Crystal, Space group, Case, Theory, Remark, Result, experiment
potassium gold iodide (KAuI2), "C2/m, #12", -, PBEsol, -, volume 40.4 A^3/atom, -
Fe-Co-Pd compound Fe2Co3Pd, "P4mm, #99", -, r2SCAN+rVV10, -, ΔE_f -0.05 eV/atom, -
Pd8B3C, "P422, #89", -, SevenNet-l3i5 (machine-learned potential), without LO-TO splitting, ω_max(Γ) 442 cm⁻¹, -
potassium lithium titanium selenide (K2Li2TiSe4), "C222, #21", -, RS-DDH+SOC, -, theoretical energy gap 3.40 eV, -
calcium niobium oxide (Ca4Nb2O9), "P6_3/m, #176", -, PBEsol, -, elastic-constant Debye temperature T_D 491.2 K, -
strontium bismuth bromide (Sr2BiBr2), "I4/mmm, #139", -, r2SCAN, -, density 4.945 g/cm3; average nearest-neighbor distance ⟨d_NN⟩ 3.241 Å; lattice parameter a 4.757 Å; lattice constant c 16.15 Å; average distance from the Br site to its 4 nearest neighbors 3.058 Å, -
Cu2TeBr6, "R-3, #148", uniaxial strain ε = +1.2% along [1-100], rVV10, without LO-TO splitting, ω_max(Γ) 194 cm⁻¹, -
strontium titanium tin oxide (Sr4TiSnO8), "C2/m, #12", -, r2SCAN, -, lowest zone-center optical phonon frequency (negative if imaginary) 49.63 cm⁻¹; direction-averaged optical dielectric constant 4.005; mean long-wavelength refractive index 2.001, -
MnMo3Co4, I4/mmm, -, MACE-MPA-0 (machine-learned potential), -, G_Hill 81.76 GPa; Young's modulus E in the Hill approximation 213.7 GPa; highest Γ-point phonon frequency of the simulation cell 236.7 cm⁻¹; ν_VRH 0.307; longitudinal acoustic velocity (polycrystalline average) 5.500 km s⁻¹; transverse sound velocity v_t of the polycrystalline aggregate 2.904 km s⁻¹, -
CdAlSbS, "R3m, #160", -, r2SCAN, -, average electron effective mass 0.16 m_0, -
magnesium tungsten oxide (Mg2WO5), "Cmcm, #63", -, SevenNet-0 (machine-learned potential), -, volume 12.6 A^3/atom, -
magnesium zinc sulfide (MgZnS2), "P-4m2, #115", -, r2SCAN, -, theoretical minimum direct band gap 3.241 eV, -
zinc-blende CdSe, F-43m, -, HSE06@PBE, -, theoretical energy gap 1.40 eV, "band gap = 1.7 eV (sphalerite, 300 K, direct)"
LuSH, "P6_3/mmc, #194", -, HSE06, -, ΔE_f -1.63 eV/atom, -
barium cadmium hydride (Ba2CdH6), "P-3m1, #164", with the lattice vectors of Ba2MgH6, PBEsol, doubtful, direction-averaged optical dielectric constant 6.277; mean long-wavelength refractive index 2.506, -
Nb-Rh compound NbRh, "P2/m, #10", -, r2SCAN, -, average DOS within approximately ±0.4 eV of the Fermi level 0.928 states/eV per atom, -
Ti3C2N, "I4/mmm, #139", -, HISS, -, volume 9.6 A^3/atom, -
CrB-type YGe, -, +1.6% (001) biaxial strain, LDA, -, volume 21.9 A^3/atom, -
Sr-Au-Al compound SrAu2Al2, "I4/mmm, #139", -, HSE06, -, theoretical energy gap 0.00 eV, -
GaAl2BN4, I-4, -3% biaxial strain in the (001) plane, HSE06, -, theoretical energy gap 4.54 eV, -
CaMg3PAsI2, "Pm, #6", -, LDA, -, "E_mix (ref. Ca4PAsI2 and Mg4PAsI2, both P2/m) -8.809 meV/atom", -
yttrium boride (Y5B), "C2/m, #12", -, r2SCAN, doubtful: this method may have relaxed the cell to another structure than the given one, average DOS within approximately ±0.4 eV of the Fermi level 1.441 states/eV per atom; highest Γ-point phonon frequency of the simulation cell 459.1 cm⁻¹, -
palladium platinum bromide (PdPtBr6), "R-3, #148", with the lattice vectors of NiPtBr6, HSE06, "doubtful: a missing or small moment may come from starting with too little spin, or none; without LO-TO splitting", ω_max(Γ) 212 cm⁻¹, -
Zr3SeS5, "R3, #146", "under biaxial strain of +1% in the (0001) plane, other dimensions fixed", PET-OMAD-S+D3(BJ) (machine-learned potential), -, strain energy 2.092 meV/atom; ⟨σ_∥⟩ (tension positive) 1.581 GPa, -
4H hexagonal Ag, -, -, LDA, without LO-TO splitting, ω_max(Γ) 212 cm⁻¹, -
In4AlN5, R3m, -, PBEsol, -, c44 48.75 GPa; ν_VRH 0.324; H_V (empirical estimate) 8.730 GPa; longitudinal acoustic velocity (polycrystalline average) 5.894 km s⁻¹; transverse sound velocity v_t of the polycrystalline aggregate 3.009 km s⁻¹; elastic-constant Debye temperature T_D 411.9 K, -
tin molybdenum telluride (SnMoTe4), "Cm, #8", -, rVV10, -, elastic-constant Debye temperature T_D 147.7 K, -
tin hydride (SnH4), "C2/c, #15", under 2 GPa, HSE06+D3, -, volume 12.4 A^3/atom, -
C54 TiSi2, Fddd, +1% biaxial strain in the (010) plane, TASK, -, average DOS within approximately ±0.2 eV of the Fermi level 0.326 states/eV per atom, -
Nb-Ni compound Nb5Ni, "Cmmm, #65", +1% (001) biaxial strain, r2SCAN, -, lowest zone-center optical phonon frequency (negative if imaginary) 93.69 cm⁻¹, -
barium calcium iridium germanide (BaCaIr2Ge6), "Amm2, #38", under 9 GPa, MACE-MPA-0 (machine-learned potential), without LO-TO splitting, ω_max(Γ) 271 cm⁻¹, -
ZnGaAsS, "R3m, #160", +2.25% (0001) biaxial strain, DD-RSH-CAM, -, theoretical minimum direct band gap 1.925 eV, -